Calculated properties

interstitial O near the interface of Si2N2O on Si(001), 0.3 Å into the Si from interface 2, bonded to 2 Si at charge 0, bonded to 2 Si at charge -2 by TASK (remark: one site in one model; a metastable level in HSE06; its rebonding leaves an atom further out short of a bond; the defect moves or rebonds away from this site; the same calculation in HSE06 missed its lab check) -> transition level above valence band of Si (-1/-2) 0.22 eV
interstitial H near the interface of SiO2 on Si(111), 5.2 Å into the amorphous SiO2 from interface 1, bonded to 1 H at charge +1, bonded to 1 H at charge -1 by r2SCAN (remark: one site in one model; one charge is only metastable; its rebonding leaves an atom further out short of a bond; the defect moves or rebonds away from this site; the same calculation in HSE06 missed its lab check) -> transition level above valence band of Si (+1/0) -0.02 eV